Simulation summary

gas-phase protolysis Ni(CH2CHCH2)Cp + N2H4 → Ni(NH2NH)Cp + CH3CHCH2
functional: ωB97M-V//ωB97X-D3(BJ)
κ_Eck at 100 °C for the highest-lying TS: 4.8
κ_Eck at 200 °C for the highest-lying TS: 2.5
κ_Eck at 300 °C for the highest-lying TS: 1.8
κ_Eck at 400 °C for the highest-lying TS: 1.6

the gas-phase oxidative addition Ir(acac)(CO)2 + HCl → IrH(acac)Cl(CO)2, acac: acetylacetonate
functional: ωB97M-V//ωB97X-D3(BJ)
κ_Eck at 100 °C for the highest-lying TS: 1.4
κ_Eck at 200 °C for the highest-lying TS: 1.2
κ_Eck at 300 °C for the highest-lying TS: 1.1
κ_Eck at 400 °C for the highest-lying TS: 1.1

gas-phase reaction Al(CH3)3 + SiH(OSiH3)3 → Al(Si(OSiH3)3)(CH3)2 + CH4, second reactant: a molecular model of a hydride; surface modeled: silica
functional: ωB97M-V//ωB97X-D3(BJ)
κ_Eck at 100 °C for the highest-lying TS: 4.6
κ_Eck at 200 °C for the highest-lying TS: 2.3
κ_Eck at 300 °C for the highest-lying TS: 1.7
κ_Eck at 400 °C for the highest-lying TS: 1.5

gas-phase abstraction from GeH4 by CH3 to form GeH3 and CH4
functional: ωB97M-V//ωB97X-D3(BJ)
κ_Eck at 100 °C for the highest-lying TS: 1.3
κ_Eck at 200 °C for the highest-lying TS: 1.2
κ_Eck at 300 °C for the highest-lying TS: 1.1
κ_Eck at 400 °C for the highest-lying TS: 1.1

gas-phase silylation WH2Cp2 + SiH4 → WH2(SiH3)Cp + CpH
functional: ωB97M-V//ωB97X-D3(BJ)
Eckart transmission coefficient at 100 °C for the highest-energy transition state of the singlet path: 1
Eckart transmission coefficient at 200 °C for the highest-energy transition state of the singlet path: 1
Eckart transmission coefficient at 300 °C for the highest-energy transition state of the singlet path: 1
Eckart transmission coefficient at 400 °C for the highest-energy transition state of the singlet path: 1

homogeneous gas reaction in which MoCl4 oxidatively adds SiH4 to afford MoH(SiH3)Cl4
functional: ωB97M-V//ωB97X-D3(BJ)
Eckart transmission coefficient at 100 °C for the highest-energy transition state of the singlet path: 1
Eckart transmission coefficient at 200 °C for the highest-energy transition state of the singlet path: 1
Eckart transmission coefficient at 300 °C for the highest-energy transition state of the singlet path: 1
Eckart transmission coefficient at 400 °C for the highest-energy transition state of the singlet path: 1

WOF4 + CH3OH → W(CH3O)(OH)F4 (addition, gas phase)
functional: ωB97M-V//ωB97X-D3(BJ) (ωB97X-V for some structures)
κ_Eck at 100 °C for the highest-lying TS: 4.7
κ_Eck at 200 °C for the highest-lying TS: 2.5
κ_Eck at 300 °C for the highest-lying TS: 1.8
κ_Eck at 400 °C for the highest-lying TS: 1.5

gas-phase reaction of WF6 with (CH3)2NNH2 to form W(CH3N(CH3)NH)F5 by proton transfer and HF elimination
functional: ωB97M-V//ωB97X-D3(BJ)
κ_Eck at 100 °C for the highest-lying TS: 1.6
κ_Eck at 200 °C for the highest-lying TS: 1.3
κ_Eck at 300 °C for the highest-lying TS: 1.2
κ_Eck at 400 °C for the highest-lying TS: 1.2